DFT results

1. In-Ga-O in the amorphous phase (In:Ga at. ratio 3:1), O atom (bonded to 4 In; 2.39 Å from the defect) at interstitial H (charge -1; as H on metal; nearest metals Ga at 1.7 Å, In at 1.7 Å, Ga at 2.6 Å, In at 2.9 Å and In at 3.4 Å): r2SCAN (remark: such values missed their lab check; a learned potential made the glass; usually not the lowest form at this charge; includes a lasting rearrangement of the glass) ¹⁷O quadrupolar coupling constant C_Q -2.09 MHz, quadrupolar asymmetry parameter ηQ 0.47
2. In-Ga-O in the amorphous phase (In:Ga at. ratio 2:1), O atom (bonded to 3 In and 1 Ga; 3.59 Å from the defect) at an O vacancy holding one H (charge +1; as H on metal; the missing O was bonded to 1 In and 2 Ga; nearest metals Ga at 2.1 Å, Ga at 2.5 Å, In at 3.1 Å, Ga at 3.2 Å and Ga at 3.6 Å): LAK on r2SCAN geometries (remark: such values missed their lab check; a learned potential made the glass) ¹⁷O quadrupolar coupling constant C_Q -1.83 MHz
3. In-Ga-O in the amorphous phase (In:Ga at. ratio 1:1), O atom (bonded to 1 In and 2 Ga; 2.70 Å from the defect) at interstitial H (charge -1; as H on metal; nearest metals Ga at 1.8 Å, In at 2.0 Å, In at 2.7 Å, In at 3.1 Å and In at 3.4 Å): HSE06 on r2SCAN geometries (remark: such values missed their lab check; a learned potential made the glass; usually not the lowest form at this charge; includes a lasting rearrangement of the glass) ¹⁷O quadrupolar coupling constant C_Q 5.45 MHz
4. In-Ga-O in the amorphous phase (In:Ga at. ratio 1:5), O atom (bonded to 1 In and 2 Ga; 2.71 Å from the defect) at interstitial H (charge +1; as a hydroxyl; nearest metals Ga at 2.3 Å, Ga at 2.4 Å, Ga at 2.5 Å, Ga at 2.8 Å and Ga at 3.4 Å): LAK on r2SCAN geometries (remark: such values missed their lab check; a learned potential made the glass; includes a lasting rearrangement of the glass) ¹⁷O quadrupolar coupling constant C_Q 4.37 MHz
5. In-Ga-Zn oxide (amorphous, 1:1:2 metal atomic ratio), O atom (bonded to 1 Ga and 2 Zn; 3.57 Å from the defect) at an O vacancy holding two H (charge +2; as one H on metal and a hydroxyl; the missing O was bonded to 1 In and 3 Zn; nearest metals Zn at 2.0 Å, Zn at 2.0 Å, In at 2.1 Å, Zn at 2.4 Å and Zn at 3.6 Å): LAK on r2SCAN geometries (remark: such values missed their lab check; a learned potential made the glass) ¹⁷O quadrupolar coupling constant C_Q 4.58 MHz
6. In-Ga-Zn oxide (amorphous, 3:2:1 metal atomic ratio), O atom (bonded to 2 Ga and 1 Zn; 2.69 Å from the defect) at an O vacancy holding one H (charge -1; as H on metal; the missing O was bonded to 2 In, 1 Ga and 1 Zn; nearest metals Ga at 2.1 Å, In at 2.1 Å, Zn at 2.4 Å, In at 2.5 Å and In at 3.6 Å): HSE06 on r2SCAN geometries (remark: such values missed their lab check; a learned potential made the glass; metals trap two of the electrons, and in HSE06 such forms are almost never as stable as charge +1; includes a lasting rearrangement of the glass) ¹⁷O quadrupolar coupling constant C_Q 3.35 MHz
7. amorphous In-Zn oxide (In:Zn = 2:1), O atom (bonded to 3 In and 1 Zn; 3.38 Å from the defect) at interstitial H (charge -1; as H on metal; nearest metals Zn at 1.7 Å, In at 1.8 Å, Zn at 3.0 Å, In at 3.2 Å and In at 3.3 Å): LAK on r2SCAN geometries (remark: such values missed their lab check; a learned potential made the glass; usually not the lowest form at this charge) ¹⁷O quadrupolar coupling constant C_Q 2.96 MHz
8. low-density a-InGaZnO4 model with ρ = 5.24 g·cm⁻³, O atom (bonded to 1 In and 2 Ga at 1.83 to 2.06 Å), quenched, defect-free, sample ID 2: LAK on r2SCAN geometries (remark: such values missed their lab check; a learned potential made the glass) ¹⁷O quadrupolar coupling constant C_Q 4.44 MHz
9. In-Zn-O in the amorphous phase (In:Zn at. ratio 1:1), O atom (bonded to 2 In and 2 Zn; 2.36 Å from the defect) at interstitial H (charge -1; as H on metal; nearest metals Zn at 1.6 Å, In at 2.1 Å, In at 2.3 Å, Zn at 2.6 Å and Zn at 3.1 Å): HSE06 on r2SCAN geometries (remark: such values missed their lab check; a learned potential made the glass; usually not the lowest form at this charge; includes a lasting rearrangement of the glass) ¹⁷O quadrupolar coupling constant C_Q 3.86 MHz
10. amorphous In2O3, O atom (bonded to 4 In; 2.53 Å from the defect) at interstitial H (charge -1; as a hydroxyl; nearest metals In at 2.5 Å, In at 2.5 Å, In at 2.6 Å, In at 2.8 Å and In at 2.8 Å): HSE06 on r2SCAN geometries (remark: such values missed their lab check; a learned potential made the glass; it may ionize in a larger cell; metals trap two of the electrons, and in HSE06 such forms are almost never as stable as charge +1; includes a lasting rearrangement of the glass) ¹⁷O quadrupolar coupling constant C_Q 1.57 MHz
11. In-Ga-Zn oxide (amorphous, 4:2:3 metal atomic ratio), O atom (bonded to 2 In and 1 Ga; 2.86 Å from the defect) at interstitial H (charge +1; as a hydroxyl; nearest metals Ga at 2.4 Å, In at 2.7 Å, Ga at 2.8 Å, In at 2.8 Å and In at 2.8 Å): HSE06 on r2SCAN geometries (remark: such values missed their lab check; a learned potential made the glass) ¹⁷O quadrupolar coupling constant C_Q 5.01 MHz
12. In-Ga-Zn oxide (amorphous, 3:1:2 metal atomic ratio), O atom (bonded to 4 In; 2.35 Å from the defect) at an O vacancy (charge 0; the missing O was bonded to 3 In and 1 Zn; nearest metals Zn at 1.5 Å, In at 2.0 Å, In at 2.4 Å, In at 2.7 Å and In at 3.4 Å): LAK on r2SCAN geometries (remark: such values missed their lab check; a learned potential made the glass; includes a lasting rearrangement of the glass) ¹⁷O quadrupolar coupling constant C_Q 1.71 MHz
13. amorphous In-Ga-Zn oxide (In:Ga:Zn = 2:1:1), O atom (bonded to 2 In, 1 Ga and 1 Zn at 1.96 to 2.19 Å), defect-free, quenched sample 2: r2SCAN (remark: such values missed their lab check; a learned potential made the glass) ¹⁷O quadrupolar coupling constant C_Q -2.01 MHz, quadrupolar asymmetry parameter ηQ 0.31
14. Ga-Zn-O in the amorphous phase (Ga:Zn at. ratio 1:2), O atom (bonded to 1 Ga and 3 Zn; 2.76 Å from the defect) at an O vacancy holding one H (charge -1; as H on metal; the missing O was bonded to 2 Ga and 1 Zn; nearest metals Zn at 1.6 Å, Ga at 1.8 Å, Zn at 3.0 Å, Ga at 3.2 Å and Zn at 3.3 Å): r2SCAN (remark: such values missed their lab check; a learned potential made the glass; metals trap two of the electrons, and in HSE06 such forms are almost never as stable as charge +1) ¹⁷O quadrupolar coupling constant C_Q -2.92 MHz, quadrupolar asymmetry parameter ηQ 0.86
15. Ga-Zn-O in the amorphous phase (Ga:Zn at. ratio 1:1), O atom (bonded to 1 Ga and 2 Zn; 3.83 Å from the defect) at interstitial H (charge +1; as a hydroxyl; nearest metals Ga at 2.4 Å, Ga at 2.6 Å, Zn at 2.6 Å, Zn at 2.6 Å and Zn at 2.6 Å): HSE06 on r2SCAN geometries (remark: such values missed their lab check; a learned potential made the glass; includes a lasting rearrangement of the glass; the sign means little, as η is near 1) ¹⁷O quadrupolar coupling constant C_Q 4.91 MHz
16. In-Ga-Zn oxide (amorphous, 2:3:1 metal atomic ratio), O atom (bonded to 3 In at 2.05 to 2.13 Å), quenched, defect-free, sample ID 2: r2SCAN (remark: such values missed their lab check; a learned potential made the glass) ¹⁷O quadrupolar coupling constant C_Q -4.09 MHz, quadrupolar asymmetry parameter ηQ 0.81
17. In-Ga-Zn oxide (amorphous, 1:2:1 metal atomic ratio), O atom (bonded to 2 In and 1 Ga; 3.06 Å from the defect) at an O vacancy holding one H (charge -1; as H on metal; the missing O was bonded to 1 In and 2 Ga; nearest metals In at 1.6 Å, Ga at 1.7 Å, Ga at 2.0 Å, Zn at 3.4 Å and In at 3.8 Å): r2SCAN (remark: such values missed their lab check; a learned potential made the glass; metals trap two of the electrons, and in HSE06 such forms are almost never as stable as charge +1) ¹⁷O quadrupolar coupling constant C_Q 3.77 MHz, quadrupolar asymmetry parameter ηQ 0.18
18. In-Ga-Zn oxide (amorphous, 2:2:1 metal atomic ratio), O atom (bonded to 1 In, 2 Ga and 1 Zn at 1.93 to 2.43 Å), quenched, defect-free, sample ID 5: HSE06 on r2SCAN geometries (remark: such values missed their lab check; a learned potential made the glass) ¹⁷O quadrupolar coupling constant C_Q 3.01 MHz
19. In-Ga-Zn oxide (amorphous, 4:1:1 metal atomic ratio), O atom (bonded to 4 In; 3.60 Å from the defect) at an O vacancy (charge 0; the missing O was bonded to 1 In and 2 Ga; nearest metals Ga at 1.4 Å, In at 1.9 Å, Ga at 2.0 Å, In at 3.5 Å and In at 3.6 Å): HSE06 on r2SCAN geometries (remark: such values missed their lab check; a learned potential made the glass; the sign means little, as η is near 1) ¹⁷O quadrupolar coupling constant C_Q 1.84 MHz
20. In-Ga-Zn oxide (amorphous, 1:1:4 metal atomic ratio), O atom (bonded to 1 Ga and 2 Zn; 3.68 Å from the defect) at an O vacancy holding one H (charge -1; as H on metal; the missing O was bonded to 4 Zn; nearest metals Zn at 1.1 Å, Zn at 1.6 Å, Zn at 2.2 Å, Zn at 3.2 Å and Zn at 3.3 Å): LAK on r2SCAN geometries (remark: such values missed their lab check; a learned potential made the glass; metals trap two of the electrons, and in HSE06 such forms are almost never as stable as charge +1; includes a lasting rearrangement of the glass) ¹⁷O quadrupolar coupling constant C_Q 4.96 MHz
21. In-Ga-Zn oxide (amorphous, 3:1:1 metal atomic ratio), O atom (bonded to 3 In and 1 Zn; 2.66 Å from the defect) at an O vacancy holding one H (charge -1; as H on metal; the missing O was bonded to 2 In and 2 Zn; nearest metals Ga at 1.6 Å, In at 1.6 Å, Zn at 2.1 Å, Ga at 3.2 Å and Zn at 3.4 Å): LAK on r2SCAN geometries (remark: such values missed their lab check; a learned potential made the glass; it may ionize in a larger cell; metals trap two of the electrons, and in HSE06 such forms are almost never as stable as charge +1) ¹⁷O quadrupolar coupling constant C_Q 2.99 MHz
22. amorphous In-Ga oxide (In:Ga = 1:2), O atom (bonded to 1 In and 2 Ga; 2.94 Å from the defect) at an O vacancy holding two H (charge +2; as one H on metal and a hydroxyl; the missing O was bonded to 1 In and 2 Ga; nearest metals Ga at 1.8 Å, In at 2.1 Å, Ga at 2.2 Å, In at 3.3 Å and Ga at 3.6 Å): HSE06 on r2SCAN geometries (remark: such values missed their lab check; a learned potential made the glass; the structure isn't a minimum in HSE06) ¹⁷O quadrupolar coupling constant C_Q 4.59 MHz
23. amorphous In-Ga-Zn oxide (In:Ga:Zn = 2:1:2), O atom (bonded to 2 In and 1 Ga; to 2 In, 1 Ga and 1 Zn without the defect; 2.26 Å from the defect) at an O vacancy holding two H (charge +2; as one H on metal and a hydroxyl; the missing O was bonded to 2 In, 1 Ga and 1 Zn; nearest metals Zn at 1.9 Å, In at 2.2 Å, Ga at 2.4 Å, In at 2.6 Å and Zn at 3.2 Å): LAK on r2SCAN geometries (remark: such values missed their lab check; a learned potential made the glass) ¹⁷O quadrupolar coupling constant C_Q 4.55 MHz
24. non-crystalline Ga2O3, O atom (bonded to 3 Ga; 3.40 Å from the defect) at an O vacancy (charge +2; the missing O was bonded to 4 Ga; nearest metals Ga at 2.1 Å, Ga at 2.2 Å, Ga at 2.3 Å, Ga at 2.4 Å and Ga at 3.3 Å): HSE06 on r2SCAN geometries (remark: such values missed their lab check; a learned potential made the glass) ¹⁷O quadrupolar coupling constant C_Q 3.44 MHz
25. In-Ga-Zn oxide (amorphous, 1:3:2 metal atomic ratio), O atom (bonded to 3 Ga; 2.70 Å from the defect) at interstitial H (charge +1; as a hydroxyl; nearest metals Ga at 2.5 Å, Zn at 2.7 Å, In at 2.8 Å, Ga at 3.4 Å and Ga at 3.4 Å): r2SCAN (remark: such values missed their lab check; a learned potential made the glass) ¹⁷O quadrupolar coupling constant C_Q 6.15 MHz, quadrupolar asymmetry parameter ηQ 0.26
26. In-Zn-O in the amorphous phase (In:Zn at. ratio 1:2), O atom (bonded to 1 In and 3 Zn at 1.91 to 2.18 Å) (the higher in coupling of 2 such), quenched, defect-free, sample ID 1: r2SCAN with semicore states (remark: such values missed their lab check; a learned potential made the glass) ¹⁷O quadrupolar coupling constant C_Q 4.06 MHz
27. In-Zn-O in the amorphous phase (In:Zn at. ratio 1:3), O atom (bonded to 4 Zn; 3.68 Å from the defect) at interstitial H (charge +1; as a hydroxyl; nearest metals Zn at 2.5 Å, In at 2.6 Å, Zn at 2.6 Å, Zn at 2.6 Å and Zn at 2.6 Å): r2SCAN (remark: such values missed their lab check; a learned potential made the glass) ¹⁷O quadrupolar coupling constant C_Q 5.17 MHz, quadrupolar asymmetry parameter ηQ 0.13
28. amorphous In-Ga-Zn oxide (In:Ga:Zn = 5:1:6), O atom (bonded to 2 In and 2 Zn; 3.21 Å from the defect) at interstitial H (charge +1; as a hydroxyl; nearest metals Zn at 2.6 Å, In at 2.7 Å, In at 2.7 Å, In at 2.9 Å and Zn at 2.9 Å): LAK on r2SCAN geometries (remark: such values missed their lab check; a learned potential made the glass) ¹⁷O quadrupolar coupling constant C_Q -2.65 MHz
29. Ga-Zn-O in the amorphous phase (Ga:Zn at. ratio 5:1), O atom (bonded to 3 Ga; to 4 Ga without the defect; 3.34 Å from the defect) at an O vacancy holding one H (charge +1; as H on metal; the missing O was bonded to 2 Ga and 1 Zn; nearest metals Ga at 1.9 Å, Ga at 2.0 Å, Ga at 3.2 Å, Ga at 3.3 Å and Zn at 3.5 Å): r2SCAN (remark: such values missed their lab check; a learned potential made the glass) ¹⁷O quadrupolar coupling constant C_Q -3.26 MHz, quadrupolar asymmetry parameter ηQ 0.74